Computed values

a bilayer of GaSe-type GaInS2 (S-In-Ga-S from the bottom) on SnS2 in AbC BccB stacking, sites lettered from the bottom, anions in capitals, strained to a common lattice
functional: LDA
remark: not checked against measurements
energy relative to AbC AbbA stacking: -0.62 meV per unit cell
interlayer spacing between the facing atomic planes: 2.869 Å
electrostatic potential step (vacuum above minus below): 427.8 mV
interlayer shear mode of rigid layers: 17.8 cm-1
interlayer breathing mode of rigid layers: 32.2 cm-1